When a slab cut parallel to the (10-10) plane of CrGeTe2 (about 11 Å thick (on the ordered crystal's own axes), with S for the outermost Te) is calculated with GGA-PBE, the DOS within ~0.2 eV of EF is 0.353 states/eV per atom, the spin polarization around the Fermi energy is 99.19 % and the largest local spin magnetic moment μ_spin is 3.689 Bohr magnetons.